Simulation summary

With DFT-r2SCAN, we obtain for an O atom (bonded to 2 In and 1 Ga; 3.09 Å from the defect) at an O vacancy (charge +2; the missing O was bonded to 2 In and 2 Ga; nearest metals Ga at 2.4 Å, In at 2.5 Å, Ga at 2.6 Å, In at 2.9 Å and In at 3.6 Å) in amorphous mixed oxide of indium, gallium and zinc in the atomic proportions 2:3:1 (remark: not checked against measurements; a learned potential made the glass; without the cell's charged background, about 0.2 eV higher per unit of positive charge; with the core hole its sign may differ) an O 1s XPS binding energy shift (initial-state approximation) referenced to the mean of all O sites in the defect-free film of -0.31 eV and an O 1s binding energy shift in the initial-state approximation, relative to the same atom without the defect of 0.25 eV.
Calculations on an O atom (bonded to 3 In and 1 Zn; 3.24 Å from the defect) at interstitial H (charge -1; as a hydroxyl; nearest metals Ga at 2.4 Å, Ga at 2.5 Å, Zn at 2.5 Å, In at 2.7 Å and In at 2.7 Å) in amorphous In-Ga-Zn oxide (In:Ga:Zn = 3:2:1) with DFT-r2SCAN (remark: not checked against measurements; a learned potential made the glass; it may ionize in a larger cell; metals trap two of the electrons, and in HSE06 such forms are almost never as stable as charge +1; without the cell's charged background, about 0.2 eV higher per unit of positive charge; with the core hole its sign may differ) yield an O 1s XPS binding energy shift (initial-state approximation) referenced to the mean of all O sites in the defect-free film of 0.03 eV and an O 1s binding energy shift in the initial-state approximation, relative to the same atom without the defect of -0.05 eV.
Calculations on an O atom (bonded to 3 Ga; to 3 Ga and 1 Zn without the defect; 3.82 Å from the defect) at interstitial H (charge +1; as a hydroxyl; nearest metals Ga at 2.3 Å, Zn at 2.4 Å, Zn at 2.8 Å, Ga at 3.0 Å and Ga at 3.3 Å) in amorphous Ga-Zn oxide (Ga:Zn = 5:1) with DFT-r2SCAN (remark: not checked against measurements; a learned potential made the glass; without the cell's charged background, about 0.2 eV higher per unit of positive charge; with the core hole its sign may differ) yield an O 1s XPS binding energy shift (initial-state approximation) referenced to the mean of all O sites in the defect-free film of 0.08 eV and an O 1s binding energy shift in the initial-state approximation, relative to the same atom without the defect of 0.02 eV.
Calculations on an O atom (bonded to 2 In and 2 Zn; 2.69 Å from the defect) at interstitial H (charge -1; as a hydroxyl; nearest metals Zn at 2.2 Å, In at 2.5 Å, Zn at 2.5 Å, Zn at 2.6 Å and Zn at 2.7 Å) in amorphous In-Zn-O with In:Zn = 1:2 with DFT-r2SCAN (remark: not checked against measurements; a learned potential made the glass; it may ionize in a larger cell; metals trap two of the electrons, and in HSE06 such forms are almost never as stable as charge +1; includes a lasting rearrangement of the glass; without the cell's charged background, about 0.2 eV higher per unit of positive charge; with the core hole its sign may differ) yield an O 1s XPS binding energy shift (initial-state approximation) referenced to the mean of all O sites in the defect-free film of -0.21 eV and an O 1s binding energy shift in the initial-state approximation, relative to the same atom without the defect of -0.20 eV.
With DFT-r2SCAN, we obtain for an O atom (bonded to 1 In and 2 Ga; 3.10 Å from the defect) at interstitial H (charge -1; as a hydroxyl; nearest metals Ga at 2.5 Å, In at 2.7 Å, Ga at 2.8 Å, Ga at 3.0 Å and In at 3.1 Å) in amorphous In-Ga oxide (In:Ga = 1:2) (remark: not checked against measurements; a learned potential made the glass; metals trap two of the electrons, and in HSE06 such forms are almost never as stable as charge +1; without the cell's charged background, about 0.2 eV higher per unit of positive charge; with the core hole its sign may differ) an O 1s XPS binding energy shift (initial-state approximation) referenced to the mean of all O sites in the defect-free film of -0.01 eV and an O 1s binding energy shift in the initial-state approximation, relative to the same atom without the defect of -0.08 eV.
Calculations on an O atom (bonded to 1 Ga and 3 Zn; to 1 Ga and 2 Zn without the defect; 3.74 Å from the defect) at interstitial H (charge +1; as a hydroxyl; nearest metals Ga at 2.4 Å, Zn at 2.5 Å, Zn at 2.6 Å, Zn at 2.8 Å and Ga at 2.9 Å) in amorphous Ga-Zn-O with Ga:Zn = 1:2 with DFT-r2SCAN (remark: not checked against measurements; a learned potential made the glass; includes a lasting rearrangement of the glass; without the cell's charged background, about 0.2 eV higher per unit of positive charge; with the core hole its sign may differ) yield an O 1s XPS binding energy shift (initial-state approximation) referenced to the mean of all O sites in the defect-free film of 0.44 eV and an O 1s binding energy shift in the initial-state approximation, relative to the same atom without the defect of 0.52 eV.
With DFT-r2SCAN, we obtain for an O atom (bonded to 2 Ga and 1 Zn; 2.91 Å from the defect) at interstitial H (charge +1; as a hydroxyl; nearest metals Ga at 2.2 Å, Ga at 2.4 Å, Ga at 2.6 Å, Ga at 3.1 Å and Zn at 3.3 Å) in amorphous Ga-Zn-O with Ga:Zn = 2:1 (remark: not checked against measurements; a learned potential made the glass; without the cell's charged background, about 0.2 eV higher per unit of positive charge; with the core hole its sign may differ) an O 1s XPS binding energy shift (initial-state approximation) referenced to the mean of all O sites in the defect-free film of 0.19 eV and an O 1s binding energy shift in the initial-state approximation, relative to the same atom without the defect of 0.06 eV.
Calculations on an O atom (bonded to 3 In and 1 Zn; 2.70 Å from the defect) at an O vacancy with one H 2.3 Å away (charge -1; as H on metal; the missing O was bonded to 3 In and 1 Ga; the metals nearest to the vacant site are Ga at 1.8 Å, In at 2.1 Å, In at 2.3 Å, In at 2.7 Å and Zn at 3.0 Å) in amorphous In-Ga-Zn oxide (In:Ga:Zn = 3:1:2) with DFT-r2SCAN (remark: not checked against measurements; a learned potential made the glass; the structure isn't a minimum in HSE06; it may ionize in a larger cell; metals trap two of the electrons, and in HSE06 such forms are almost never as stable as charge +1; without the cell's charged background, about 0.2 eV higher per unit of positive charge; with the core hole its sign may differ) yield an O 1s XPS binding energy shift (initial-state approximation) referenced to the mean of all O sites in the defect-free film of -0.15 eV and an O 1s binding energy shift in the initial-state approximation, relative to the same atom without the defect of -0.12 eV.
With DFT-r2SCAN, we obtain for an O atom (bonded to 1 In, 1 Ga and 1 Zn; 2.81 Å from the defect) at an O vacancy holding one H (charge -1; as H on metal; the missing O was bonded to 1 Ga and 2 Zn; nearest metals Zn at 1.4 Å, Ga at 1.8 Å, Zn at 2.0 Å, Zn at 3.4 Å and In at 3.6 Å) in amorphous mixed oxide of indium, gallium and zinc in the atomic proportions 1:1:4 (remark: not checked against measurements; a learned potential made the glass; it may ionize in a larger cell; metals trap two of the electrons, and in HSE06 such forms are almost never as stable as charge +1; without the cell's charged background, about 0.2 eV higher per unit of positive charge; with the core hole its sign may differ) an O 1s XPS binding energy shift (initial-state approximation) referenced to the mean of all O sites in the defect-free film of -0.30 eV and an O 1s binding energy shift in the initial-state approximation, relative to the same atom without the defect of -0.11 eV.
Calculations on an O atom (bonded to 1 In, 1 Ga and 2 Zn; 2.59 Å from the defect) at interstitial H (charge +1; as a hydroxyl; nearest metals Zn at 2.2 Å, In at 2.4 Å, In at 2.6 Å, Ga at 2.6 Å and In at 2.9 Å) in amorphous mixed oxide of indium, gallium and zinc in the atomic proportions 3:1:1 with DFT-r2SCAN (remark: not checked against measurements; a learned potential made the glass; without the cell's charged background, about 0.2 eV higher per unit of positive charge; with the core hole its sign may differ) yield an O 1s XPS binding energy shift (initial-state approximation) referenced to the mean of all O sites in the defect-free film of 0.31 eV and an O 1s binding energy shift in the initial-state approximation, relative to the same atom without the defect of 0.25 eV.
With DFT-r2SCAN, we obtain for an O atom (bonded to 2 In and 1 Zn; to 3 In and 1 Zn without the defect; 1.68 Å from the defect) at interstitial H (charge -1; as a hydroxyl; nearest metals In at 2.4 Å, In at 2.7 Å, In at 2.7 Å, In at 2.8 Å and Zn at 2.8 Å) in amorphous In-Zn-O with In:Zn = 2:1 (remark: not checked against measurements; a learned potential made the glass; the structure isn't a minimum in HSE06; it may ionize in a larger cell; metals trap two of the electrons, and in HSE06 such forms are almost never as stable as charge +1; without the cell's charged background, about 0.2 eV higher per unit of positive charge; with the core hole its sign may differ) an O 1s XPS binding energy shift (initial-state approximation) referenced to the mean of all O sites in the defect-free film of -0.25 eV and an O 1s binding energy shift in the initial-state approximation, relative to the same atom without the defect of -0.55 eV.
With DFT-r2SCAN, we obtain for an O atom (bonded to 4 In; 2.68 Å from the defect) at an O vacancy with one H 3.1 Å away (charge -1; as H on metal; the missing O was bonded to 4 In; the metals nearest to the vacant site are In at 1.7 Å, In at 1.9 Å, In at 2.2 Å, In at 3.1 Å and In at 3.7 Å) in amorphous mixed oxide of indium, gallium and zinc in the atomic proportions 10:1:1 (remark: not checked against measurements; a learned potential made the glass; it may ionize in a larger cell; metals trap two of the electrons, and in HSE06 such forms are almost never as stable as charge +1; without the cell's charged background, about 0.2 eV higher per unit of positive charge; with the core hole its sign may differ) an O 1s XPS binding energy shift (initial-state approximation) referenced to the mean of all O sites in the defect-free film of 0.07 eV and an O 1s binding energy shift in the initial-state approximation, relative to the same atom without the defect of -0.02 eV.